At the DFT-HSE06 level, ScInCO (No. 166) shows a heat of formation of -1.17 eV/atom.
According to DFT-r2SCAN, RbKAuAs (No. 38) (remark: doubtful) has an average high-frequency dielectric constant of 6.207 and a directionally averaged long-wavelength refractive index of 2.491.
At the DFT (LDA) level, Zr₃S₅Se (No. 146) shows a lowest Γ-point phonon frequency excluding acoustic modes (imaginary reported as negative) of 70.18 1/cm.
At the DFT (LDA) level, ScAlN₂ (No. 26) (+0.75% [010] uniaxial strain) shows a computed band gap of 1.48 eV.
At the HSEsol level, CmNi2 (Fd-3m) shows a computed band gap of 0.00 eV.
At the WC level, MoPd₄ (No. 166) shows an electronic DOS in a window of about ±0.2 eV centered on the Fermi energy of 1.289 states/eV per atom.
According to DFT-PBEsol, Sr₂RhZn (No. 160) has a K0 of 26 GPa.
At the DFT-HSE06 level, Sr₄LaZn (No. 123) shows a computed band gap of 0.00 eV.
At the PET-OMat-S+D3(BJ) (machine-learned potential) level, In₂GaN₃ (No. 164) (+1.5% [0001] uniaxial strain) shows a V/N of 11.8 Å³ per atom.
At the DFT-r2SCAN level, KScSe₂ (No. 166) (constrained to the KScS₂ lattice) (remark: without LO-TO splitting) shows a highest Γ-point phonon frequency of 314 1/cm.
According to PET-MAD-S 1.6 (machine-learned potential), Ca2Cl3F (Pmn21) has an isotropic shear modulus μ (Hill approximation) of 18.73 GPa, a Young's modulus (Voigt–Reuss–Hill average) of 46.63 GPa, a maximum phonon frequency at Γ (simulation cell) of 349.9 1/cm, a ν_VRH of 0.244, a longitudinal acoustic velocity (polycrystalline average) of 4.564 km/s and an isotropic aggregate VS of 2.654 km/s.
According to DFT-r2SCAN, Y₂SeH₄ (No. 166) (constrained to the Y₂SH₄ lattice) has a computed direct band gap of 1.785 eV.